Relaxed structures from a DFT study of a free-standing (001) film of 3 cation layers cut from polar orthorhombic (Pca21) ZrO2; polar axis c, 1×2 cell, with 1 × (O²⁻ added on the positive face and O²⁻ taken off on the negative face) per 53 Å² cell

They can include metastable forms, forms that only their symmetry keeps from distorting, and reference structures, such as a clean host or a free molecule. Many lattices were held, and may come from another functional. Learned potentials proposed many of the starting structures, and made any amorphous part.

A film (24 O and 12 Zr atoms), relaxed in r2SCAN+rVV10:
36
Lattice="5.0622 0 0 0 10.5463 0 0 0 21.6" pbc="T T F"
O 2.827 1.471 6.991
O 2.736 8.754 7.094
O 0.109 6.744 7.549
O 0.04 10.023 7.655
Zr 1.94 10.397 7.83
O 0.178 3.73 7.939
Zr 3.69 2.569 8.345
Zr 4.204 8.325 8.309
Zr 0.884 5.437 8.765
O 2.597 3.989 9.37
O 2.321 1.257 9.508
O 2.395 6.594 9.636
O 2.676 9.284 9.576
O 4.706 1.787 10.016
O 4.865 6.878 10.107
O 0.111 9.461 10.194
O 0.292 4.481 10.624
Zr 1.335 2.627 10.703
Zr 3.74 0.139 10.895
Zr 1.379 8.075 10.854
Zr 3.56 5.439 10.973
O 2.615 3.823 11.947
O 2.235 1.281 12.059
O 2.707 9.214 12.078
O 2.193 6.55 12.234
O 4.68 0.549 12.75
O 0.305 8.52 12.791
O 0.153 3.11 12.902
O 4.498 5.888 12.974
Zr 1.169 4.777 13.17
Zr 3.606 7.801 13.34
Zr 3.324 2.413 13.505
Zr 1.466 10.288 13.466
O 2.412 3.992 14.47
O 2.372 1.067 14.609
O 2.493 8.75 14.58

A film (24 O and 12 Zr atoms), relaxed in r2SCAN+rVV10:
36
Lattice="5.0622 0 0 0 10.5463 0 0 0 21.4" pbc="T T F"
O 0.478 1.683 7.025
O 0.362 4.583 6.986
O 2.671 6.881 7.105
O 4.718 9.378 7.184
Zr 4.52 3.162 7.928
Zr 1.567 5.653 8.134
Zr 0.717 0.14 8.228
Zr 3.735 8.078 8.254
O 2.927 4.254 8.758
O 0.212 6.946 8.972
O 2.265 9.316 9.06
O 4.527 1.445 9.333
O 1.989 1.322 9.519
O 0.247 4.004 9.662
O 2.64 6.669 9.866
O 4.87 9.393 9.898
Zr 3.313 0.148 10.533
Zr 3.668 5.035 10.698
Zr 1.137 7.968 10.701
Zr 0.783 2.308 10.866
O 2.339 3.609 11.501
O 0.109 6.334 11.532
O 2.78 8.997 11.739
O 4.52 1.135 11.878
O 1.995 1.009 12.066
O 4.797 3.686 12.339
O 2.743 6.056 12.425
O 0.397 8.748 12.64
Zr 1.205 4.924 13.147
Zr 3.249 2.316 13.168
Zr 4.099 7.348 13.262
Zr 1.992 9.837 13.474
O 2.189 3.623 14.215
O 0.14 6.121 14.293
O 3.017 0.77 14.37
O 2.893 8.414 14.414

A film (24 O and 12 Zr atoms), relaxed in r2SCAN+rVV10:
36
Lattice="5.0622 0 0 0 10.5463 0 0 0 21.2" pbc="T T F"
O 2.081 1.093 6.998
O 4.612 3.73 6.998
O 2.081 6.366 6.998
O 4.612 9.003 6.998
Zr 3.295 2.383 7.876
Zr 0.764 5.02 7.876
Zr 3.295 7.656 7.876
Zr 0.764 10.293 7.876
O 4.724 1.23 8.73
O 2.192 3.867 8.73
O 4.723 6.503 8.73
O 2.192 9.14 8.73
O 2.395 1.494 9.723
O 4.926 4.131 9.722
O 2.394 6.767 9.722
O 4.926 9.404 9.722
Zr 3.793 0.344 10.6
Zr 1.262 2.98 10.6
Zr 3.793 5.617 10.6
Zr 1.262 8.253 10.6
O 0.131 1.493 11.478
O 2.662 4.13 11.478
O 0.131 6.766 11.478
O 2.662 9.403 11.478
O 2.866 1.227 12.471
O 0.335 3.863 12.471
O 2.866 6.5 12.471
O 0.335 9.136 12.471
Zr 4.296 2.378 13.326
Zr 1.765 5.015 13.326
Zr 4.296 7.651 13.326
Zr 1.765 10.288 13.326
O 0.448 1.089 14.202
O 2.979 3.725 14.202
O 0.448 6.362 14.202
O 2.979 8.999 14.202
